crystal  symmetry  method  shear elastic modulus [GPa]  modulus of elasticity in tension [GPa]
orthorhombic Zr₃GeN  Cmcm  r2SCAN  98  245